First-principles data

- trigonal ordered Hf0.5Zr0.5N in P-3m1: PBEsol density of states within about 0.2 eV of the Fermi level 0.276 states/eV per atom, shear modulus (Hill average) 167.7 GPa, Young's modulus (Hill average) 417.2 GPa, elastic constant C11 526.1 GPa, elastic constant C12 147.9 GPa, elastic constant C13 136.3 GPa
- rhombohedral NZnZr2 in R-3m: HSE06 elastic constant C13 72.07 GPa, elastic constant C33 208.9 GPa, elastic constant C44 76.88 GPa, Poisson's ratio (Hill average) 0.244, longitudinal speed of sound in a polycrystal 5.995 km/s, transverse speed of sound in a polycrystal 3.487 km/s
- AlPdGa in P-6m2: r2SCAN resistivity times mean free path, ρλ (in the basal plane) 12.41 10⁻¹⁶ Ω m², resistivity times mean free path, ρλ (along c) 11.34 10⁻¹⁶ Ω m²
- cubic BaLa2O4 in Fd-3m: HSE06 bulk modulus 94 GPa
- monoclinic ordered Ca2N2Se0.5S0.5 in C2: LDA calculated band gap 0.0 eV
- rhombohedral BeCd3S2Se2 in R3m, under biaxial strain of +1% in the (10-10) plane: r2SCAN+rVV10 calculated band gap 1.2 eV
- rhombohedral AcRbSeTe in R3m: r2SCAN static dielectric constant 11
- orthorhombic Cr2MoNb2Ta in Cmmm, under biaxial strain of -2.4% in the (010) plane: CHGNet 0.3.0 (machine-learned potential) (remark: without LO-TO splitting) highest zone-center phonon 264 cm⁻¹
- Cs3RbSe2 in P-4m2, on the lattice of Cs3RbTe2: PBEsol (remark: without LO-TO splitting) highest zone-center phonon 85 cm⁻¹
- tetragonal Ni2PtW in I-4m2: PBEsol elastic Debye temperature 379.4 K
- tetragonal I5PRb2 in I4mm: BLYP+D3(BJ) (remark: doubtful) hole mass (harmonic mean over directions) 1.014 m_e
- RuAl5 in P4/mmm: PBEsol resistivity times mean free path, ρλ (along c) 14.24 10⁻¹⁶ Ω m²
- Au2Pd3In in P-6m2: SevenNet-l3i5 (machine-learned potential) lowest optical phonon at the zone centre (negative if imaginary) 25.54 cm⁻¹
- orthorhombic BGaN2 in Pmc2_1: LDA calculated band gap 3.9 eV
- cubic Cu3LiTe4Ti in P-43m, under biaxial strain of +4.5% in the (111) plane: HSEsol+SOC volume 25 Å³ per atom
- rhombohedral Bi2PdPt2 in R-3m, under biaxial strain of -2% in the (0001) plane: LDA density of states within about 0.2 eV of the Fermi level 0.411 states/eV per atom, energy relative to the unstrained cell 9.110 meV/atom, mean in-plane stress, positive in tension -3.456 GPa
- inverse Heusler Mn2RuSn, keeping the Mn2FeSn lattice: LDA (VWN) density of states within about 0.2 eV of the Fermi level 1.982 states/eV per atom, mean Fermi velocity 1.277 10⁵ m/s, spin polarisation near the Fermi level -0.30 %, largest spin moment on one atom 2.787 μB
- tetragonal Au3PS4 in I-42m: LDA calculated band gap 0.0 eV
- tetragonal Ca4Zn in I4/m: HSE06 (remark: without LO-TO splitting) highest zone-center phonon 176 cm⁻¹
- tetragonal InMg5Pd in P4/mmm: r2SCAN formation energy -0.3 eV per atom
- orthorhombic AlHf2Si2 in Immm, under biaxial strain of +1.6% in the (010) plane: LDA density of states within about 0.2 eV of the Fermi level 0.425 states/eV per atom
- rhombohedral AuPt in R-3m: PBEsol formation energy 0.0 eV per atom
- cubic MoV in Pm-3m: PBEsol volume 14 Å³ per atom
- Sr2LaCu in P4mm: PET-OMat-S (machine-learned potential) volume 37 Å³ per atom